{"formula": "trigonal Li2F", "sg": "P-3m1", "xc": "DFT (PBEsol)", "near-Fermi-level density of states (DOS, window half-width ≈ 0.2 eV) [states/eV per atom]": 0.134, "VRH shear modulus G [GPa]": 19.57, "polycrystalline Young's modulus (Hill) [GPa]": 49.30, "c11 [GPa]": 83.58, "c12 [GPa]": 20.11, "c13 [GPa]": -0.54}
{"formula": "tetragonal Sr2SnRuO6", "sg": "I4/m", "xc": "optB86b-vdW", "near-Fermi-level density of states (DOS, window half-width ≈ 0.2 eV) [states/eV per atom]": 0.501, "spin polarisation of the electronic states near the Fermi level [%]": -99.63, "max. atomic spin moment m_s [μB]": 1.375}
{"formula": "rhombohedral TiMoCN", "sg": "R3m", "case": "in the TiZrCN lattice", "xc": "r2SCAN meta-GGA", "near-Fermi-level density of states (DOS, window half-width ≈ 0.2 eV) [states/eV per atom]": 0.440, "Fermi-surface average of v_F [10⁵ m/s]": 4.508}
{"formula": "tetragonal Ti4CN", "sg": "I-4m2", "xc": "DFT (PBEsol)", "near-Fermi-level density of states (DOS, window half-width ≈ 0.2 eV) [states/eV per atom]": 0.524}
{"formula": "CoRu3Ni2Si3", "sg": "P3m1", "case": "on the lattice of CoPt3Ni2Si3", "xc": "vdW-DF-C09", "near-Fermi-level density of states (DOS, window half-width ≈ 0.2 eV) [states/eV per atom]": 1.132, "spin polarisation of the electronic states near the Fermi level [%]": -8.27, "max. atomic spin moment m_s [μB]": 1.637}
{"formula": "orthorhombic Mo5Cr2", "sg": "Fmmm", "case": "(001) biaxial strain, ε = +1%", "xc": "revPBE", "near-Fermi-level density of states (DOS, window half-width ≈ 0.2 eV) [states/eV per atom]": 0.746}
{"formula": "PtPd", "sg": "I41/amd", "xc": "revPBE", "near-Fermi-level density of states (DOS, window half-width ≈ 0.2 eV) [states/eV per atom]": 2.041, "Fermi-surface average of v_F [10⁵ m/s]": 2.537}
{"formula": "tetragonal AuYO2", "sg": "P4mm", "xc": "rev-vdW-DF2", "remark": "doubtful", "near-Fermi-level density of states (DOS, window half-width ≈ 0.2 eV) [states/eV per atom]": 0.351}
{"formula": "rhombohedral PbSiAs2", "sg": "R3m", "xc": "PW91", "near-Fermi-level density of states (DOS, window half-width ≈ 0.2 eV) [states/eV per atom]": 0.456, "Fermi-surface average of v_F [10⁵ m/s]": 6.750}
{"formula": "cubic PtCuAl", "sg": "F-43m", "xc": "WC", "near-Fermi-level density of states (DOS, window half-width ≈ 0.2 eV) [states/eV per atom]": 0.396, "Fermi-surface average of v_F [10⁵ m/s]": 9.175}
{"formula": "L12 PtNi3", "sg": "Pm-3m", "xc": "DFT (PBEsol)", "near-Fermi-level density of states (DOS, window half-width ≈ 0.2 eV) [states/eV per atom]": 1.628, "Fermi-surface average of v_F [10⁵ m/s]": 2.543, "spin polarisation of the electronic states near the Fermi level [%]": -61.38, "max. atomic spin moment m_s [μB]": 0.680, "free-carrier plasma energy averaged over all directions [eV]": 6.644, "product of resistivity and electron mean free path, averaged over directions [10⁻¹⁶ Ω m²]": 4.450}
{"formula": "cubic In2O", "sg": "Pn-3m", "xc": "vdW-DF", "near-Fermi-level density of states (DOS, window half-width ≈ 0.2 eV) [states/eV per atom]": 0.743}
{"formula": "orthorhombic Ru3Mo", "sg": "Pmmm", "xc": "DFT (PBEsol)", "near-Fermi-level density of states (DOS, window half-width ≈ 0.2 eV) [states/eV per atom]": 0.965}
{"formula": "CuSnO2", "case": "isolated sheet, biaxially strained in plane by -1.5%", "xc": "DFT (PBE)", "remark": "doubtful", "near-Fermi-level density of states (DOS, window half-width ≈ 0.2 eV) [states/eV per atom]": 0.237, "avg. in-plane σ_2D (tension > 0) [N/m]": -1.706}
{"formula": "orthorhombic Si7C", "sg": "Amm2", "case": "(001) biaxial strain, ε = -1.2%", "xc": "DFT-LDA", "near-Fermi-level density of states (DOS, window half-width ≈ 0.2 eV) [states/eV per atom]": 0.092}
{"formula": "trigonal NiZnInBi", "sg": "P3m1", "case": "(0001) biaxial strain, ε = +1%", "xc": "DFT (PBEsol)", "near-Fermi-level density of states (DOS, window half-width ≈ 0.2 eV) [states/eV per atom]": 0.398, "Fermi-surface average of v_F [10⁵ m/s]": 8.098, "E(ε) − E(0) [meV atom⁻¹]": 1.666, "average in-plane normal stress (+ tensile, − compressive) [GPa]": 1.443}